First-principles data

formula & symmetry & case & method & incompressibility [GPa] \\
\hline
TaNb5C3N3 & P31m, no. 157 & SL with (m, n) = (1, 1) & SevenNet-0 (machine-learned potential) & 287 \\